We ran r²SCAN on a Zn atom (bonded to 4 O; 3.54 Å from the defect) at interstitial H (charge -1; as H on metal; nearest metals Zn at 1.6 Å, In at 1.8 Å, Ga at 2.5 Å, Zn at 3.0 Å and In at 3.2 Å) in a-InGaZnO₄ cooled at a rate of 270 × 10¹² K/s (remark: not checked against measurements; a learned potential made the glass; usually not the lowest form at this charge; without the cell's charged background, about 0.2 eV higher per unit of positive charge; with the core hole its sign may differ) and found that its initial-state Zn 1s binding-energy shift (relative to its element's mean in the defect-free film) is 0.02 eV and its initial-state Zn 1s binding-energy shift (relative to the same atom without the defect) is 0.02 eV.